DFT results

formula; space group; case; functional; remark; result
Al1 N3 Sc2; No. 12; -; hybrid DFT (HSE06); -; "length of lattice vector a 15.94 Å; b lattice parameter 3.077 Å; lattice parameter c 5.334 Å; ρ 4.268 g/cm³; mean nearest-neighbour (NN) spacing 2.142 Å; cell angle beta (conventional cell) 109.0 degrees"
Cu2 La1 O4; No. 88; neutral point defect V_Cu, 28-atom cell; PBEsol+DMFT; -; "largest local d moment surviving at long times in the paramagnet 0.567 μB; maximum instantaneous local moment of a d shell 0.869 μB"
Cu1 Ga1 Sn1; No. 166; (10-11)-oriented surface, 11.0 Å film; DFT-PBEsol; -; density of states within about 0.2 eV of the Fermi energy 0.327 states/eV per atom
Au1 Ni3 Sb4 Sr2; No. 21; point defect Si_Sb (site 1 of 3), 1 in 12; DFT (r2SCAN); -; substitution energy 0.23 eV
Al5 Co6 Ta1; No. 65; (010)-oriented surface, 18.3 Å film; DFT-PBEsol; -; "density of states within about 0.2 eV of the Fermi energy 0.663 states/eV per atom; largest atomic spin magnetic moment 0.000 μB"
AsS2; P21; Ru substituting for S (site 8 of 8), 1 in 16; rVV10; doubtful: the moment doesn't fit the electron count, so bands are partly filled on this k-mesh; "net μ_spin per cell 0.697 μB; largest atomic spin magnetic moment 0.409 μB"
Gd1 O4 V1; -; (100) thin film, about 7 Å thick, with Se for the outermost O; DFT-PBEsol; -; ionization potential (IP) 5.61 eV
Ga2 In1 Pd8; No. 71; point defect Au_Pd (next to 2 Ga, 2 In and 7 Pd), 1 in 24; DFT (r2SCAN); -; "length of lattice vector a 4.067 Å; b lattice parameter 6.928 Å; lattice parameter c 12.18 Å; average nearest-neighbor distance at the 11-coordinate dopant site 2.827 Å; atomic volume change ΔΩ/Ω_0 0.441 %"
C14 ZrV2; -; (10-10)-oriented surface, 13.4 Å film; hybrid DFT (HSE06); -; density of states within about 0.2 eV of the Fermi energy 1.109 states/eV per atom
C1 N3 Nb2 V2; No. 156; neutral point defect Vac_C, 32-atom cell; MGGAC; -; density of states within about 0.4 eV of the Fermi energy 0.407 states/eV per atom
NaHgPO4; Cmcm; As substituting for P, 1 in 4; DFT (LDA); doubtful: it includes the strain energy of another functional's geometry; substitution energy 4.14 eV
La2YRhPd2Sn3; Amm2; -; HISS; -; density of states within about 0.2 eV of the Fermi energy 0.303 states/eV per atom